When RuGe (space group Pm-3m) (+2.4% uniaxial strain along [001], other dimensions held) is calculated with PET-OMat-S (machine-learned potential) (remark: without LO-TO splitting), the top optical phonon is 145 cm⁻¹.

When TaBiV2O10 (tantalum bismuth vanadium oxide) (space group Pm) (in the TaNbV2O10 lattice) is calculated with DFT (PBE), the mean distance to the nearest neighbour is 1.814 Å and the mean distance from the Bi site to its 6 nearest neighbours is 2.088 Å.